Computed values

Compound, Case, Theory, Remark, Result
"amorphous multicomponent oxide with In, Ga and Zn cations in a mole ratio of 2:1:3", "O atom (bonded to 1 In and 3 Zn at 1.89 to 2.11 Å), defect-free, quenched sample 4", LAK on r2SCAN geometries, such values missed their lab check; a learned potential made the glass, ¹⁷O NMR quadrupolar coupling parameter C_Q 2.20 MHz
amorphous In-Zn-O with In:Zn = 5:1, "O atom (bonded to 3 In and 1 Zn; 3.88 Å from the defect) at an O vacancy (charge +2; the missing O was bonded to 3 In; nearest metals In at 2.5 Å, In at 2.6 Å, In at 2.6 Å, In at 3.4 Å and In at 3.4 Å)", LAK on r2SCAN geometries, such values missed their lab check; a learned potential made the glass, ¹⁷O NMR quadrupolar coupling parameter C_Q 2.46 MHz
amorphous In-Ga-O with In:Ga = 1:2, "O atom (bonded to 1 In and 2 Ga; 2.76 Å from the defect) at interstitial H (charge -1; as H on metal; nearest metals Ga at 1.5 Å, In at 2.7 Å, Ga at 2.8 Å, Ga at 3.5 Å and Ga at 3.6 Å)", r2SCAN, such values missed their lab check; a learned potential made the glass; usually not the lowest form at this charge; includes a lasting rearrangement of the glass, ¹⁷O NMR quadrupolar coupling parameter C_Q 6.39 MHz; quadrupolar asymmetry parameter ηQ 0.44
"amorphous multicomponent oxide with In, Ga and Zn cations in a mole ratio of 1:3:2", "O atom (bonded to 1 In, 1 Ga and 1 Zn at 1.83 to 2.06 Å), defect-free, quenched sample 6", r2SCAN with semicore states, such values missed their lab check; a learned potential made the glass, ¹⁷O NMR quadrupolar coupling parameter C_Q 5.99 MHz
Ga2O3 (amorphous), "O atom (bonded to 3 Ga at 1.88 to 1.94 Å) (the lower in coupling of 2 such), defect-free, quenched sample 7", r2SCAN with semicore states, such values missed their lab check; a learned potential made the glass, ¹⁷O NMR quadrupolar coupling parameter C_Q 6.05 MHz
"amorphous multicomponent oxide with In, Ga and Zn cations in a mole ratio of 3:1:1", "O atom (neighbours In at 2.14 Å (which has 4 O), In at 2.14 Å (4 O), In at 2.17 Å (6 O), Zn at 2.19 Å (4 O); 1.96 Å from the defect) at an O vacancy holding one H (charge -1; as H on metal; the missing O was bonded to 3 In and 1 Zn; nearest metals In at 2.0 Å, Zn at 2.2 Å, In at 2.3 Å, In at 2.3 Å and Ga at 3.0 Å)", HSE06 on r2SCAN geometries, "such values missed their lab check; a learned potential made the glass; it may ionize in a larger cell; metals trap two of the electrons, and in HSE06 such forms are almost never as stable as charge +1; includes a lasting rearrangement of the glass", ¹⁷O NMR quadrupolar coupling parameter C_Q -2.42 MHz; quadrupolar asymmetry parameter ηQ 0.86
amorphous In2O3, "O atom (bonded to 3 In at 2.09 to 2.14 Å), defect-free, quenched sample 7", LAK on r2SCAN geometries, such values missed their lab check; a learned potential made the glass, ¹⁷O NMR quadrupolar coupling parameter C_Q 3.85 MHz
amorphous Ga-Zn-O with Ga:Zn = 2:1, "O atom (bonded to 1 Ga and 2 Zn; 3.78 Å from the defect) at an O vacancy (charge 0; the missing O was bonded to 2 Ga and 1 Zn; nearest metals Ga at 1.5 Å, Ga at 1.6 Å, Zn at 3.3 Å, Ga at 3.3 Å and Ga at 3.5 Å)", r2SCAN, "such values missed their lab check; a learned potential made the glass; the sign means little, as η is near 1", ¹⁷O NMR quadrupolar coupling parameter C_Q 4.40 MHz; quadrupolar asymmetry parameter ηQ 0.99
low-density a-InGaZnO4 model with ρ = 5.24 g·cm⁻³, "O atom (bonded to 2 In, 1 Ga and 1 Zn; 3.05 Å from the defect) at an O vacancy with one H 2.1 Å away (charge -1; as H on metal; the missing O was bonded to 2 Ga and 1 Zn; the metals nearest to the vacant site are Ga at 1.4 Å, Ga at 1.4 Å, Zn at 1.9 Å, Ga at 3.8 Å and In at 3.8 Å)", r2SCAN, "such values missed their lab check; a learned potential made the glass; metals trap two of the electrons, and in HSE06 such forms are almost never as stable as charge +1", ¹⁷O NMR quadrupolar coupling parameter C_Q -2.58 MHz; quadrupolar asymmetry parameter ηQ 0.33
amorphous In-Ga-O with In:Ga = 2:1, "O atom (bonded to 3 In; to 3 In and 1 Ga without the defect; 3.34 Å from the defect) at interstitial H (charge +1; as a hydroxyl; nearest metals Ga at 2.3 Å, In at 2.4 Å, Ga at 2.6 Å, In at 3.0 Å and In at 3.4 Å)", HSE06 on r2SCAN geometries, such values missed their lab check; a learned potential made the glass, ¹⁷O NMR quadrupolar coupling parameter C_Q 4.32 MHz
amorphous In-Zn oxide (In:Zn = 2:1), "O atom (bonded to 2 In and 2 Zn at 1.98 to 2.15 Å), defect-free, quenched sample 4", r2SCAN with semicore states, such values missed their lab check; a learned potential made the glass, ¹⁷O NMR quadrupolar coupling parameter C_Q -1.74 MHz
amorphous Ga-Zn-O with Ga:Zn = 1:1, "O atom (bonded to 1 Ga and 3 Zn; 2.68 Å from the defect) at an O vacancy holding one H (charge +1; as H on metal; the missing O was bonded to 2 Ga and 1 Zn; nearest metals Ga at 1.6 Å, Ga at 2.0 Å, Zn at 2.5 Å, Zn at 3.1 Å and Zn at 3.3 Å)", r2SCAN, "such values missed their lab check; a learned potential made the glass; the sign means little, as η is near 1", ¹⁷O NMR quadrupolar coupling parameter C_Q 2.51 MHz; quadrupolar asymmetry parameter ηQ 0.97